Calculated properties

r2SCAN+rVV10 predicts that ZnSe<sub>2</sub> (110) (Pa-3) with a ScSi (111) (Cmcm) overlayer (remark: this method failed a lab check: work of separation) has a work of separation of 1.85 J/m².
HSE06+SOC gives the junction between In<sub>0.375</sub>Al<sub>0.625</sub>P and Ge (substrate: MgS(110)) (remark: this method failed a lab check: barrier for electrons) an electron barrier from the first layer into the second of -0.088 eV.
r2SCAN+rVV10 predicts that Cd (10-10) (P6<sub>3</sub>/mmc) with a TaC (100) (Fm-3m) overlayer has a work of separation of 1.19 J/m², a shortest distance across of 2.45 Å and a contact potential of -0.39 eV.
r²SCAN gives C54-TiSi<sub>2</sub>(010) contact on Si(001) with Se_Si at the interface (sheet concentration of 1.35×10¹⁴ atoms/cm²) (remark: an idealized interface; this method failed its lab check) a shift of the electron barrier (doped less clean) of -0.03 eV.
r2SCAN+rVV10 gives monolayer PtSe2 on Ru(10-11) a unrelaxed work of separation of 2.145 J/m², a spacing of 2.024 Å, a work function of the contact of 5.040 eV and a change of vacuum level on adding the sheet of 0.036 eV.
r2SCAN+rVV10 predicts that P63/mmc Pt2B(0001) on Pca21 HfO2(210) has a shortest distance across of 2.05 Å and an interface dipole of 0.67 eV.
r2SCAN+rVV10 with HSE06 band edges gives Ir(001) on HfGeO4(112) (scheelite structure) an electron barrier of 3.02 eV.
r2SCAN+rVV10 with HSE06 band edges gives the LaOF (001) (P4/nmm)/Ca<sub>4</sub>Bi<sub>2</sub>O (001) (I4/mmm) heterointerface a valence offset (film less substrate) of -4.08 eV and a conduction offset (film less substrate) of 1.39 eV.
r²SCAN predicts that Pd5In3 on diamond(111) has an interface energy of 4.51 J/m².
As measured, the interface of Ge with CdS has a valence band offset of 1.75 eV (Ge's edge is the higher) and a conduction band offset of 0 eV (in size, amorphous Ge on cleaved CdS, photoemission). HSE gives F-43m CdS(110) on Fd-3m Ge(110), fit 3 (remark: this method missed its lab check) a valence offset (film less substrate) of -2.12 eV and a conduction offset (film less substrate) of -0.72 eV.
r²SCAN predicts that ScNi<sub>2</sub>Ga on a c-BN (110) substrate has an interface energy of 2.97 J/m².
r²SCAN gives crystalline VAlN<sub>2</sub>/amorphous ZrO<sub>2</sub>, with 7 interfacial O atoms per nm² (remark: a learned potential made the glass; this method failed its lab check) an effective work function of 4.866 eV.
r2SCAN+rVV10 gives SrBi<sub>2</sub>Ta<sub>2</sub>O<sub>9</sub> (100) (Cmc2<sub>1</sub>) with a HfW<sub>2</sub> (100) (Fd-3m) overlayer a shortest distance across of 1.99 Å and an interface dipole of -1.84 eV.
r2SCAN+rVV10 with HSE06 band edges predicts that the CaZnF<sub>4</sub> (101) (I4<sub>1</sub>/a)/WS<sub>2</sub> (0001) (P6<sub>3</sub>/mmc) heterointerface has a valence offset (film less substrate) of -4.46 eV and a conduction offset (film less substrate) of 1.86 eV.
HSE06+SOC gives the junction between Al<sub>0.125</sub>Ga<sub>0.875</sub>As<sub>0.5</sub>Sb<sub>0.5</sub> and In<sub>0.625</sub>Al<sub>0.0625</sub>Ga<sub>0.3125</sub>As (substrate: InP(001)) a hole barrier from the first layer into the second of 0.318 eV and a computed second layer's gap of 0.630 eV.
r2SCAN+rVV10 gives F-43m GaP(110) on F-43m GaAs(110) (remark: this method missed its lab check) a conduction offset (film less substrate) of 0.32 eV.